DFT results

When ZnAgCu5O8 in Immm, orthorhombic is calculated with r2SCAN, the volumetric mass density is 5.387 g cm⁻³, the mean distance to the closest neighbouring atom is 1.906 angstrom, the lattice parameter a is 6.448 angstrom, the b is 6.630 angstrom, the length of lattice vector c is 8.926 angstrom and the mean Cu–neighbor distance (4 nearest neighbors) is 1.882 angstrom.

We ran PBEsol on CoFe5Mn3 in Imm2, orthorhombic and found that its volumetric mass density is 8.635 g cm⁻³, its mean distance to the closest neighbouring atom is 2.402 angstrom, its lattice parameter a is 2.769 angstrom, its b is 8.332 angstrom, its length of lattice vector c is 8.385 angstrom and its mean Fe–neighbor distance (8 nearest neighbors) is 2.408 angstrom.

When ordered Pb2Zn0.5Cd0.5SnTe4 in I4/mmm, tetragonal is calculated with r2SCAN, the volumetric mass density is 7.230 g cm⁻³, the mean distance to the closest neighbouring atom is 3.045 angstrom, the lattice parameter a is 6.399 angstrom, the length of lattice vector c is 25.40 angstrom, the mean Cd–neighbor distance (6 nearest neighbors) is 3.187 angstrom and the mean Zn–neighbor distance (6 nearest neighbors) is 3.046 angstrom.

We ran r²SCAN+D3(BJ) on ordered SnSTe0.25Se0.75 in Pm, monoclinic and found that its volumetric mass density is 5.232 g cm⁻³, its mean distance to the closest neighbouring atom is 2.640 angstrom, its lattice parameter a is 6.520 angstrom, its b is 3.783 angstrom, its length of lattice vector c is 12.45 angstrom and its conventional unit-cell parameter β is 90.58 °.

When Pd12NbZrSb2 in I4/mmm, tetragonal is calculated with r2SCAN, the volumetric mass density is 11.09 g cm⁻³, the mean distance to the closest neighbouring atom is 2.783 angstrom, the lattice parameter a is 8.028 angstrom, the length of lattice vector c is 7.923 angstrom, the mean Zr–neighbor distance (12 nearest neighbors) is 2.817 angstrom and the mean Nb–neighbor distance (12 nearest neighbors) is 2.785 angstrom.

When Ag2BaGeSe3S in Cm, monoclinic is calculated with r2SCAN, the volumetric mass density is 5.528 g cm⁻³, the mean distance to the closest neighbouring atom is 2.508 angstrom, the lattice parameter a is 8.356 angstrom, the b is 10.04 angstrom, the length of lattice vector c is 6.469 angstrom and the conventional unit-cell parameter β is 129.7 °.

We ran r2SCAN on Mo4Rh8CoNi3 in Cm and found that its volumetric mass density is 11.23 g cm⁻³, its mean distance to the closest neighbouring atom is 2.614 angstrom, its lattice parameter a is 10.71 angstrom, its b is 8.540 angstrom, its length of lattice vector c is 5.383 angstrom and its conventional unit-cell parameter β is 120.1 °.

We ran r2SCAN on Li3Ag2Cu in Amm2 and found that its volumetric mass density is 5.468 g cm⁻³, its mean distance to the closest neighbouring atom is 2.700 angstrom, its lattice parameter a is 4.455 angstrom, its b is 2.821 angstrom, its length of lattice vector c is 14.50 angstrom and its mean Ag–neighbor distance (12 nearest neighbors) is 2.794 angstrom.